1. CsBe<sub>4</sub>Bi<sub>3</sub> (space group P4/mmm): GGA-PBEsol average DOS within approximately ±0.2 eV of the Fermi level 0.085 states/eV per atom, Voigt–Reuss–Hill shear modulus 12.42 GPa, modulus of elasticity (Hill average) 32.99 GPa, elastic stiffness c11 65.17 GPa, elastic stiffness c12 12.08 GPa, elastic stiffness c13 22.47 GPa
2. RhNi2Cu2Al5 (space group P4mm), +1% biaxial strain in the (001) plane, other dimensions held: HSE average DOS within approximately ±0.2 eV of the Fermi level 0.257 states/eV per atom
3. InMn<sub>2</sub>Rh<sub>3</sub> (space group P4/mmm), +0.8% uniaxial strain along [001]: LDA (VWN) average DOS within approximately ±0.2 eV of the Fermi level 0.632 states/eV per atom, spin polarization around the Fermi energy 75.47 %, highest spin magnetic moment among all atomic sites 3.356 μB
4. CrCo<sub>2</sub> (space group Cmcm): r2SCAN+rVV10 average DOS within approximately ±0.2 eV of the Fermi level 1.052 states/eV per atom
5. MnB (space group Cmcm), +1.6% biaxial strain in the (010) plane, other dimensions held: HSE average DOS within approximately ±0.2 eV of the Fermi level 0.259 states/eV per atom, spin polarization around the Fermi energy -6.25 %, highest spin magnetic moment among all atomic sites 2.730 μB
6. Nb<sub>3</sub>Mo<sub>3</sub>PbGe (space group R3), +3% uniaxial strain along [0001], other dimensions held: LDA average DOS within approximately ±0.2 eV of the Fermi level 0.472 states/eV per atom
7. dysprosium oxide (space group P-3m1), on the lattice of Pm2O3: GAM (remark: doubtful: the cell isn't fully relaxed) average DOS within approximately ±0.2 eV of the Fermi level 3.570 states/eV per atom, spin polarization around the Fermi energy -100 %, highest spin magnetic moment among all atomic sites 4.665 μB
8. Nb<sub>5</sub>Mo<sub>4</sub> (space group P-3m1): GGA-PBEsol average DOS within approximately ±0.2 eV of the Fermi level 0.602 states/eV per atom, Voigt–Reuss–Hill shear modulus 83.08 GPa, modulus of elasticity (Hill average) 222.0 GPa, VRH Poisson's ratio 0.336, v<sub>L</sub> (polycrystal) 5.936 km/s, isotropic aggregate V<sub>S</sub> 2.951 km/s